ZrSi2 [Cmcm] by optB86b-vdW => DOS near E$_{F}$ (about ±0.2 eV) 0.228 states/eV per atom
LaNi2SnP [P4/nmm], (100) surface, 8.5 Å film by PBEsol => calculated bandgap energy 0.00 eV
trigonal Ti$_{2}$Sn$_{3}$S$_{10}$ [No. 164], neutral sulfur vacancy (site 2 of 5), cell size N$_{atoms}$ = 45 by mBEEF => calculated maximum gap around the Fermi energy 0.411 eV, calculated electronic gap between occupied and empty levels 0.411 eV
trigonal Sc$_{2}$ZrCo$_{3}$ [No. 164] by PBEsol+DMFT => maximum PM-phase persistent d-shell moment 0.341 μ_B, largest instantaneous d-shell magnetic moment 1.442 μ_B
cubic Ra$_{2}$LuMoO$_{6}$ [No. 225], neutral antisite lutetium on the radium sublattice, 40 atoms per supercell, pure elements as reference by PET-MAD-S 1.6 (machine-learned potential) => formation energy E$_{f}$ 1.96 eV
orthorhombic NaNpCO$_{5}$ [No. 31], neutral oxygen vacancy (site 3 of 4), cell size N$_{atoms}$ = 32 by LDA+U => total spin magnetic moment of the cell 10 μ_B, maximum site-projected spin moment 2.683 μ_B
BaLaMn2S5 [P4/mmm] by r²SCAN (remark: not the ground state) => a-axis length 4.771 Å, lattice parameter c 9.153 Å
Ba2Ta2O7 [C2/m] by LDA (remark: doubtful: it includes the strain energy of another functional's geometry) => ΔH$_{f}$ -3.20 eV/atom
Sr₄Cu₄SOSe₂F₄ [I4mm, No. 107] by AM05+U => calculated bandgap energy 1.08 eV
ZnMnSiO5 [P-1], neutral O vacancy (site 5 of 5), 32-atom cell by r²SCAN (remark: not the ground state) => average displacement of first-nearest-neighbor atoms away from the defect site -0.116 Å, greatest distance moved by any host atom 1.600 Å
hexagonal LiSrP [No. 187], strontium-site lanthanum, 1 in every 8 substituted by r²SCAN => energy of substitution -0.04 eV
monoclinic GaB$_{3}$N$_{2}$P$_{2}$ [No. 8], neutral phosphorus vacancy (next to 2 B), cell size N$_{atoms}$ = 32 by HSEsol => DOS near E$_{F}$ (about ±0.4 eV) 0.124 states/eV per atom
tetragonal TiRh$_{2}$Si [No. 139], (100) surface, 7.8-Å-thick slab by HSE06 => DOS near E$_{F}$ (about ±0.2 eV) 0.407 states/eV per atom
CdSiSb$_{2}$, slab cut parallel to the (110) plane, thickness: approx. 9 Å, indexing: ordered cell, substitution: Bi for outermost Sb by PBEsol => average nearest-neighbor distance 2.633 Å, distance between the outermost atomic planes 8.048 Å, d$_{NN}$ between a substituted site and the rest of the film 2.574 Å
Zr2Se [P63/mmc], (11-20) surface, 6.9 Å film by r²SCAN => average nearest-neighbor distance 2.709 Å, geometric slab thickness excluding atomic radii 5.843 Å, smallest interatomic separation 2.675 Å
monoclinic K$_{4}$NiPdTe$_{4}$ [No. 12] by HSE12 (remark: doubtful: it includes the strain energy of another functional's geometry) => E$_{mix}$ (ref. K$_{2}$PdTe$_{2}$ and K$_{2}$NiTe$_{2}$, both Immm) -2.499 meV/atom